beta-Ga2O3 [C2/m], C on O's site next to Ca on Ga's site, charge 0, spin 1/2, on the O site with 3 Ga at a mean 1.91 Å and the Ga site with 6 O at a mean 2.00 Å, about C1 symmetry, nucleus: Ga with 3 O at 1.84 to 1.87 Å and 1 C at 1.95 Å, 1.95 Å from the atom with the most spin by HSE => C$_{Q}$(⁶⁹Ga) -35.5 MHz, EFG asymmetry parameter η 0.40, ∫(ρ↑ − ρ↓) dV over the atom's Voronoi cell 0.013 electrons, atomic s spin population ρ$_{s}$ (PAW sphere) -0.005 electrons, integrated p spin density inside the atomic PAW sphere -0.001 electrons, N$_{d}$↑ − N$_{d}$↓ in the atom's PAW sphere 0.012 electrons
Cu_Si substitutional defect at the coincidence-site interface of tetragonal-phase MoSi$_{2}$(110) and N-terminated TiN(111), one solute atom per 0.71 nm², with TiN strained 0.9% and 0.6% to fit a 4:9 surface-cell match at 0.1° rotation by r²SCAN (remark: not checked against measurements; an idealized interface, with no sites tried inside the TiN; the fracture surfaces are metastable) => surface segregation energy from a substitutional site in bulk MoSi$_{2}$ to the TiN fracture surface (negative if favorable) -0.69 eV
monoclinic hafnia, niobium dopant on a hafnium site adjacent to a scandium dopant on a hafnium site (NbHf–ScHf), charge -1, spin 1/2, about C1 symmetry, nucleus: Hf with 7 O at 2.05 to 2.25 Å, 3.4 Å from the atom with the most spin by r2SCAN on HSE06 geometries => ∫(ρ↑ − ρ↓) dV over the atom's Voronoi cell 0.009 electrons
bare hexagonal La2O3(0001), F atom (bonded to 3 La of the surface) of reacted HF (split into F (on La) and H (on O)), coverage 0.83 per nm² by r2SCAN on r2SCAN+rVV10 geometries (remark: other products may be lower; a little less sure, as it converged slowly) => final-state partial charge on F from Bader analysis, including the charge of the core hole -0.04 e, gain in QTAIM electron population of the adsorbate due to the core hole (exaggerates the charge transfer) 0.21